1. H-terminated diamond(100)-(2×1), one H per dimer atom, etch step (*C)2(*CH)CH + H2O(g) → (*C)(*CH)CH(OH) + *CH (H2O breaking the C-C back bond), 1.01 nm² slab model: HSE06-D3(BJ)//r2SCAN+rVV10 with a ωB97M-V cluster correction (remark: r2SCAN+rVV10 missed its lab check on barriers) energy barrier from the adsorbed reactants to the transition state 5.60 eV, transition state energy ETS referenced to the free reactants 5.50 eV, back-reaction barrier 1.92 eV, Ea,overall (largest value of later-state energy minus earlier-state energy) 5.60 eV
2. monoclinic zirconia [P2_1/c], beryllium incorporated on the zirconium sublattice, spin magnetic moments of 1 and 0 μB in charge states -1 and -2, respectively: r2SCAN (remark: it has rearranged away from the named sites; one charge is never the lowest (negative U); the host also self-traps holes; from an extrapolated curve; such barriers missed their lab check, and real ones can be far lower) classical hole capture barrier at charge -2 from the configuration coordinate diagram 0.07 eV, Marcus activation energy for hole capture by the defect in charge state -2 0.11 eV
3. the reaction SiH2I2* → SiH2I* + I* on Si-terminated Mo3Si(110) precovered with 17.0 O per nm², 1.35 nm² cell: harmonic transition-state theory on RPBE//rev-vdW-DF2 (remark: the surface itself rearranges; the layer rearranges into a lower form than its reference; it may split as it lands; the layer has a lower arrangement that the search missed; counts from the reactant's rearranged layer; the top may be too high, as its layer is in a higher form than the reactant's; the search may have missed a lower arrangement of the layer; may include a further rebuilding of the surface; only an estimate, as no saddle converged) log10 k_fwd (s⁻¹) at 200 °C -4.6, log10 k_fwd (s⁻¹) at 300 °C -1.5, log10 k_fwd (s⁻¹) at 400 °C 0.6
4. aqueous [Sn(C3H2O4)2(H2O)2], octahedral, singlet, ligand bound by 4 carboxyl O; ligand, in any protonation state: malonate: B3LYP-D4/C-PCM with 12 explicit outer waters mean Sn–O_carboxyl distance 2.064 angstrom, average tin–water bond length 2.090 angstrom, H-bond count with outer waters (solute as donor) 4, nHB accepted from outer-shell waters 5
5. single layer of NbOI2-type TiOBr2, geometry optimization started from a polar phase: r2SCAN+rVV10 (remark: this method missed its lab check) δM along the M–O chain axis 0.184 angstrom
6. Si-H bond cleavage of cluster SiH(CH3)2-H (H-rich SiC or SiCO model) by OH⁻(aq), 3 extra explicit H2O, [etchant] = 1 M, associative pathway: ωB97M-V/SMD//B3LYP-D4 (remark: this method missed its lab check; in ωB97M-V/SMD it lies below a neighboring minimum, so is no barrier from that side) ΔG‡ for H transfer via TS3 measured from the separated reactants at 25 °C 35.4 kJ/mol
7. rutile GeO2 (P42/mnm) with W on 4.17% of the Ge sites (1.5×10²¹ cm⁻³), periodic array of neutral dopants, at the undoped r2SCAN lattice, site symmetry mmm, no spin-orbit coupling: r2SCAN (remark: not checked against measurements; another form is close in energy, and other methods may prefer it; dopant states pin the Fermi level, so the carrier count is an estimate) mean energy of the lowest majority-spin W d level in the conduction band above the valence band edge 2.79 eV, bottom of the lowest-lying majority-spin tungsten d band in the conduction band above the valence-band edge 2.76 eV, top of the lowest spin-majority W d-derived band in the CB, measured from the VBM 2.84 eV, occupancy of the lowest majority-spin W d level in the conduction band 94 %, W site-projected fraction of the lowest majority-channel W d-like CB state 69 %
8. clean Ge(100)-p(2×2) with buckled dimers, surface Ge atom (bonded to 4 Ge, and to W of the adsorbate; 1.9 Å below the adsorbate-free surface's top heavy atom) beside the adsorbed product of the step WF5* → WF4* + F* (earlier: WF6 dissociates at its bond to F), θ = 0.78 nm⁻²: HSE06 ΔSCF on r2SCAN+rVV10 geometries (remark: its lab check passed, but had no case like this; a 3p hole stands in for the 3d one; the product may have lower forms; less sure, as electrons probably drifted into a level that the hole pulls down) Ge 3d5/2 binding energy (referenced to the vacuum level of the adsorbate-free surface, calibrated to one measured line) 33.63 eV, Ge 3d5/2 binding energy shift relative to the substrate peak -0.19 eV
9. cubic zinc selenide [F-43m], shear plane (111), shear direction [1-10], remaining stresses zero: r2SCAN deformation energy (1.4% strain in shear) 0.3 meV atom⁻¹, deformation energy (3.5% strain in shear) 2.0 meV atom⁻¹, deformation energy (7% strain in shear) 7.9 meV atom⁻¹, deformation energy (10.5% strain in shear) 17.6 meV atom⁻¹, deformation energy (14% strain in shear) 30.7 meV atom⁻¹, deformation energy (17.5% strain in shear) 47.0 meV atom⁻¹
10. SiH2I2/iPr-amd-covered CoSi2(111) (Si-terminated, 1.3 iPr-amd/nm²), 1.49 nm² cell, iPr-amd: N,N'-diisopropylacetamidinate: rev-vdW-DF2 (remark: this method missed its lab check on clean surfaces; the clean surface's cell may differ in width) adsorption energy relative to that on the clean surface (positive = destabilized) 0.00 eV
11. orthorhombic titanium disilicide [Cmcm], interstitial magnesium (Mg_i) diffusion, axes a < c < b: optB86b-vdW on r2SCAN geometries (remark: not checked against measurements) activation energy for migration in the [100] direction 1.21 eV, activation energy for migration within the (010) plane 1.27 eV, 3D migration barrier 1.77 eV, highest saddle-point energy along the Mg diffusion path relative to bulk Mg 5.98 eV
12. wurtzite zinc oxide [P6_3mc], sulfur incorporated on the oxygen sublattice paired with an oxygen monovacancy, spin state with total moment 0 μB for defect charge +2 and 1 μB for defect charge +1, metastable form of the defect at charge +1: HSE06 + one-dimensional multiphonon theory (remark: one charge is never the lowest (negative U); from an extrapolated curve; near or past the s-wave limit, so it only shows fast capture; such values missed their lab check badly, and real capture can be far faster) direct MPE electron capture cross section at 300 K (initial charge +2) 9.9e-13 cm², direct MPE electron capture cross section at 150 K (initial charge +2) 5.6e-13 cm², direct MPE electron capture cross section at 450 K (initial charge +2) 1.1e-12 cm², nonradiative electron capture coefficient at 300 K, direct multiphonon emission, for a center initially in charge state +2 2.3e-05 cm³/s, local Arrhenius activation energy of the electron-capture cross-section σn at about 300 K, trap charge +2 before capture 0.01 eV
13. SiHCl3 on the Si-terminated (10-12) surface of TaSi2 precovered with 7.9 Br/nm², lateral cell area: 1.53 nm²: rev-vdW-DF2 (remark: this method missed its lab check on clean surfaces; the surface itself rearranges; an adsorbed state may be short-lived; the layer has a lower arrangement that the search missed; may include a further rebuilding of the surface) adsorption energy relative to that on the clean surface (positive = destabilized) 0.06 eV
14. non-crystalline In-Ga oxide of metal composition In:Ga = 2:1, O atom (bonded to 3 In and 1 Ga; 3.63 Å from the defect) at interstitial H (charge -1; as H on metal; nearest metals In at 1.9 Å, In at 2.0 Å, In at 2.3 Å, Ga at 3.2 Å and In at 3.3 Å): r2SCAN (remark: not checked against measurements; a learned potential made the glass; usually not the lowest form at this charge; without the cell's charged background, about 0.2 eV higher per unit of positive charge; with the core hole its sign may differ) O 1s binding energy shift in the initial-state approximation, relative to the O mean in the pristine film -0.08 eV, O 1s BE shift (initial state only, same atom, defective minus pristine) -0.03 eV
15. aqueous cleavage of the Si-O bond of Si(OH)F2-OH by F⁻ with NH4⁺, associative mechanism, 3 additional explicit waters, preformed etchant complex at 1 mol/L: r2SCAN-D4/SMD//B3LYP-D4 (remark: this method missed its lab check) Gibbs free energy of the reactant complex relative to the separated reactants at 25 °C -6.9 kJ/mol, ΔG of TS1 for Si-F bond formation at 25 °C with respect to the separate reactants 14.6 kJ/mol, G_rel of the 1st intermediate (adduct, T = 25 °C, referenced to separated reactants) -14.9 kJ/mol, free energy of intermediate 2 (an adduct) with respect to the isolated reactants at 25 °C 30.7 kJ/mol, Gibbs energy of the third activated complex (breaking of the Si-O bond and transfer of H) minus that of the separated reactants at 25 °C 29.5 kJ/mol, G(product complex) − G(separated reactants) at 25 °C 9.4 kJ/mol
16. hydroxylated monoclinic HfO2 (-111) facet with 2.3 terminal OH and 2.3 μ-OH groups per nm², surface Hf atom (bonded to 6 O, and to O of the adsorbate; 1.6 Å below the adsorbate-free surface's top heavy atom) beside the adsorbed product of the step O-Sn(NMe2)3* + H2O → O-Sn(NMe2)2(OH)* + HNMe2 (earlier: Sn(NMe2)4 binds at O-H and loses NMe2 as HNMe2), θ = 0.76 nm⁻²: HSE06 ΔSCF on r2SCAN+rVV10 geometries (remark: its lab check passed, but had no case like this; the product may have lower forms; less sure for a transition metal in a compound) Hf 4f7/2 binding energy shift relative to the substrate peak 0.21 eV